| crystal | symmetry | functional | E_form [eV/atom] |
|---|---|---|---|
| HfZrC | Pmn2_1, no. 31 | r2SCAN meta-GGA | -0.7 |